DFT results

r2SCAN predicts that monoclinic Ba5Ir2 [No. 15] has an elastic constant C44 of 12.1 GPa, an elastic constant C55 of 11.7 GPa, an elastic constant C66 of 3.8 GPa, an elastic constant C15 of -0.6 GPa, an elastic constant C25 of -4.5 GPa and an elastic constant C35 of -4.2 GPa. r2SCAN+rVV10 gives hexagonal Bi5HfLa3 [No. 193] an elastic constant C11 of 106 GPa, an elastic constant C12 of 44.3 GPa, an elastic constant C13 of 33.0 GPa, an elastic constant C33 of 113 GPa and an elastic constant C44 of 31.1 GPa. r2SCAN+rVV10 gives tetragonal OPb [No. 87] an elastic constant C16 of 1.3 GPa. r2SCAN gives orthorhombic Ag2HgS2Se2Si [No. 42] an elastic constant C11 of 68.5 GPa, an elastic constant C12 of 35.8 GPa, an elastic constant C13 of 47.4 GPa, an elastic constant C22 of 98.1 GPa, an elastic constant C23 of 51.7 GPa and an elastic constant C33 of 71.8 GPa. r2SCAN+U gives triclinic CaFeO7P2 [No. 2] an elastic constant C45 of 6.3 GPa, an elastic constant C46 of 1.6 GPa and an elastic constant C56 of 2.9 GPa. r2SCAN+U gives monoclinic Ca2CoIrO6 [No. 14] an elastic constant C46 of 2.0 GPa. r2SCAN predicts that cubic CoRuScSn [No. 216] has an elastic constant C11 of 251 GPa, an elastic constant C12 of 88.4 GPa and an elastic constant C44 of 98.6 GPa. r2SCAN predicts that La6AlBi [P4/mmm] has an elastic constant C11 of 57.3 GPa, an elastic constant C12 of 35.2 GPa, an elastic constant C13 of 31.5 GPa, an elastic constant C33 of 61.8 GPa, an elastic constant C44 of 28.2 GPa and an elastic constant C66 of 27.3 GPa. r2SCAN gives tetragonal NiPdPt4 [No. 123] an elastic constant C11 of 396 GPa, an elastic constant C12 of 146 GPa, an elastic constant C13 of 199 GPa, an elastic constant C33 of 303 GPa, an elastic constant C44 of 92.5 GPa and an elastic constant C66 of 56.9 GPa. r2SCAN+rVV10 predicts that orthorhombic Hg3I2S2 [No. 74] has an elastic constant C44 of 10.5 GPa, an elastic constant C55 of 13.3 GPa and an elastic constant C66 of 11.2 GPa. r2SCAN gives hexagonal GaRhTa [No. 189] an elastic constant C11 of 367 GPa, an elastic constant C12 of 172 GPa, an elastic constant C13 of 141 GPa, an elastic constant C33 of 338 GPa and an elastic constant C44 of 87.1 GPa. r2SCAN gives monoclinic AgO8V3 [No. 11] an elastic constant C46 of 7.4 GPa. r2SCAN gives orthorhombic TiW [No. 59] an elastic constant C11 of 329 GPa, an elastic constant C12 of 151 GPa, an elastic constant C13 of 124 GPa, an elastic constant C22 of 266 GPa, an elastic constant C23 of 131 GPa and an elastic constant C33 of 293 GPa. r2SCAN+rVV10 gives monoclinic C4H2CdN2O2 [No. 15] an elastic constant C11 of 53.3 GPa, an elastic constant C12 of 25.3 GPa, an elastic constant C13 of 46.0 GPa, an elastic constant C22 of 60.6 GPa, an elastic constant C23 of 59.9 GPa and an elastic constant C33 of 106 GPa. r2SCAN gives monoclinic Li6NaO8RbSi2 [No. 12] an elastic constant C11 of 127 GPa, an elastic constant C12 of 44.7 GPa, an elastic constant C13 of 31.0 GPa, an elastic constant C22 of 147 GPa, an elastic constant C23 of 48.9 GPa and an elastic constant C33 of 126 GPa. r2SCAN gives monoclinic AgBi2ClS3 [No. 11] an elastic constant C44 of 19.5 GPa, an elastic constant C55 of 23.3 GPa, an elastic constant C66 of 20.3 GPa, an elastic constant C15 of -6.4 GPa, an elastic constant C25 of -4.5 GPa and an elastic constant C35 of -3.9 GPa. r2SCAN+U gives triclinic CuO24P6Ti3V2 [No. 1] an elastic constant C11 of 207 GPa, an elastic constant C12 of 107 GPa, an elastic constant C13 of 82.4 GPa, an elastic constant C22 of 197 GPa, an elastic constant C23 of 109 GPa and an elastic constant C33 of 221 GPa. r2SCAN gives orthorhombic Ba2O5Sc2 [No. 62] an elastic constant C11 of 183 GPa, an elastic constant C12 of 79.3 GPa, an elastic constant C13 of 56.5 GPa, an elastic constant C22 of 158 GPa, an elastic constant C23 of 89.7 GPa and an elastic constant C33 of 177 GPa. r2SCAN+U predicts that triclinic O24P6Ta3V [No. 1] has an elastic constant C44 of 56.4 GPa, an elastic constant C55 of 56.4 GPa, an elastic constant C66 of 57.3 GPa, an elastic constant C14 of -15.7 GPa, an elastic constant C15 of -1.2 GPa and an elastic constant C16 of -1.7 GPa. r2SCAN+U predicts that orthorhombic FeO4Zn3 [No. 38] has an elastic constant C11 of 208 GPa, an elastic constant C12 of 81.3 GPa, an elastic constant C13 of 132 GPa, an elastic constant C22 of 208 GPa, an elastic constant C23 of 133 GPa and an elastic constant C33 of 187 GPa. r2SCAN+U gives triclinic MnO6TiV2 [No. 1] an elastic constant C11 of 314 GPa, an elastic constant C12 of 161 GPa, an elastic constant C13 of 137 GPa, an elastic constant C22 of 314 GPa, an elastic constant C23 of 140 GPa and an elastic constant C33 of 293 GPa. r2SCAN+U gives triclinic MgO12W4 [No. 1] an elastic constant C45 of 3.4 GPa, an elastic constant C46 of 6.2 GPa and an elastic constant C56 of -11.1 GPa. r2SCAN predicts that TaNiIr [P63/mmc] has an elastic constant C11 of 464 GPa, an elastic constant C12 of 278 GPa, an elastic constant C13 of 140 GPa, an elastic constant C33 of 572 GPa and an elastic constant C44 of 84.2 GPa. r2SCAN predicts that tetragonal Ga4MnS8Zn [No. 81] has an elastic constant C11 of 68.5 GPa, an elastic constant C12 of 32.4 GPa, an elastic constant C13 of 38.8 GPa, an elastic constant C33 of 74.9 GPa, an elastic constant C44 of 40.3 GPa and an elastic constant C66 of 37.1 GPa. r2SCAN+U predicts that trigonal F9FeGa2 [No. 164] has an elastic constant C11 of 198 GPa, an elastic constant C12 of 70.1 GPa, an elastic constant C13 of 101 GPa, an elastic constant C33 of 168 GPa, an elastic constant C44 of 95.4 GPa and an elastic constant C14 of -44.0 GPa. r2SCAN+U gives triclinic Ca7Mn7O23SrTi [No. 1] an elastic constant C11 of 282 GPa, an elastic constant C12 of 121 GPa, an elastic constant C13 of 116 GPa, an elastic constant C22 of 281 GPa, an elastic constant C23 of 121 GPa and an elastic constant C33 of 244 GPa. r2SCAN gives hexagonal Bi3GaZr5 [No. 193] an elastic constant C11 of 199 GPa, an elastic constant C12 of 71.0 GPa, an elastic constant C13 of 55.1 GPa, an elastic constant C33 of 215 GPa and an elastic constant C44 of 56.8 GPa. r2SCAN gives triclinic Ca2F18Zn7 [No. 2] an elastic constant C45 of 4.8 GPa, an elastic constant C46 of -2.9 GPa and an elastic constant C56 of -2.6 GPa. r2SCAN gives monoclinic CaS8Ti4 [No. 12] an elastic constant C46 of 1.2 GPa. r2SCAN gives monoclinic AgCuY [No. 12] an elastic constant C11 of 130 GPa, an elastic constant C12 of 69.6 GPa, an elastic constant C13 of 58.6 GPa, an elastic constant C22 of 113 GPa, an elastic constant C23 of 85.5 GPa and an elastic constant C33 of 115 GPa. r2SCAN+U predicts that monoclinic Bi2CoMnO6 [No. 15] has an elastic constant C11 of 206 GPa, an elastic constant C12 of 70.0 GPa, an elastic constant C13 of 109 GPa, an elastic constant C22 of 197 GPa, an elastic constant C23 of 87.0 GPa and an elastic constant C33 of 265 GPa. r2SCAN+U gives LuMnO3 [P63cm] an elastic constant C11 of 239 GPa, an elastic constant C12 of 125 GPa, an elastic constant C13 of 129 GPa, an elastic constant C33 of 357 GPa and an elastic constant C44 of 105 GPa.